formula	functional	remark	result
AlAs0.0625P0.9375/In0.125Ga0.875P interface (substrate: In0.125Ga0.875P(001))	HSE06 + SOC	-	ΔE_c (In0.125Ga0.875P relative to AlAs0.0625P0.9375) 0.573 eV; ΔE_v (AlAs0.0625P0.9375 relative to In0.125Ga0.875P) -0.558 eV; theoretical energy gap of AlAs0.0625P0.9375 2.183 eV; theoretical energy gap of In0.125Ga0.875P 2.197 eV
a-ZrO2–largely disordered LaTa interface, interfacial oxygen 4.5 nm⁻²	r²SCAN with HSE06 band edges	a learned potential made the glass; doubtful	p-type SBH 4.389 eV
Si0.78125Ge0.21875/Si0.96875Ge0.03125 interface (substrate: Si0.9375Ge0.0625(001))	HSE06 + SOC	-	ΔE_c (Si0.96875Ge0.03125 relative to Si0.78125Ge0.21875) -0.082 eV; ΔE_v (Si0.78125Ge0.21875 relative to Si0.96875Ge0.03125) 0.187 eV; theoretical energy gap of Si0.78125Ge0.21875 0.985 eV; theoretical energy gap of Si0.96875Ge0.03125 1.090 eV
Nb2O5(111) [C2/c] on CaZnF4(112) [I4_1/a]	r²SCAN+rVV10	-	work of separation per unit area 1.24 J m-2; minimum distance across the interface d_min 2.05 Å; interface dipole (ID) 0.22 eV